DFT results

BaRhSi in P2_13 / OFR2 (remark: doubtful: it includes the strain energy of another functional's geometry) / energy of formation: -0.70 eV per atom
Ta2Co in I4/mcm / SevenNet-0 (machine-learned potential) / elastic constant C44: 38.03 GPa / Poisson's ratio (Hill average): 0.421 / longitudinal speed of sound in a polycrystal: 4.362 km/s / transverse speed of sound in a polycrystal: 1.607 km/s / elastic Debye temperature: 217.3 K
Cs2NaInBr6 in Fm-3m / DFT-r2SCAN / volume: 34.9 Å³ per atom
YFe2C2 in I4/mmm, fixed LaFe2C2 cell / PET-OMat-S (machine-learned potential) / bulk modulus: 94 GPa
Cd2Hg4S3Se3 in P3m1 / PET-MAD-S 1.6+D3(BJ) (machine-learned potential) / bulk modulus: 53 GPa
BaAg2GeSSe3 in Cm, uniaxial strain ε = -2.25% along [100] / DFT-HSE06 / computed smallest direct gap: 1.619 eV / energy relative to the unstrained cell: 1.023 meV/atom / uniaxial stress, positive in tension: -0.587 GPa
La-326 in I4/mmm / DFT-HSE06 / energy of formation: -2.66 eV per atom
Sn5SSe3Te in I4mm, 1 GPa / PET-OMAD-S (machine-learned potential) / volume: 26.4 Å³ per atom
Rb2UBr6 in Fm-3m, under biaxial strain of +4.5% in the (001) plane, other dimensions fixed / v2-sregTM / net moment: 0.22 μB per atom
BaCuPSe4 in I-4, fixed BaCuPS4 cell / DFT-PBEsol / elastic constant C11: 51.85 GPa / elastic constant C12: 29.18 GPa / elastic constant C13: 40.95 GPa / elastic constant C33: 50.32 GPa / elastic constant C44: -3.26 GPa
LaAgIn5 in P4/mmm, -0.75% (001) biaxial strain / DFT-PBEsol / volume: 24.8 Å³ per atom
Ag2CdSiS3Te in Cm, +1.6% (001) biaxial strain / HSE03 / computed band gap: 1.29 eV
MgGeO3 in P21/m / r2SCAN+D3(BJ) / mean electron mass: 0.38 electron masses
Sc3Zn4 in I4/mmm / HSE03 / density of states within about 0.2 eV of the Fermi level: 0.594 states/eV per atom
Ti2AlC MAX phase in P63/mmc / HSE03 / computed band gap: 0.00 eV [measured: band gap 0 eV (MAX phase, a metal, no gap)]
In3AuAl3Ge2 in P-62m, under biaxial strain of +2.4% in the (10-10) plane, other dimensions fixed / DFT-r2SCAN (remark: doubtful) / energy relative to the unstrained cell: 10.68 meV/atom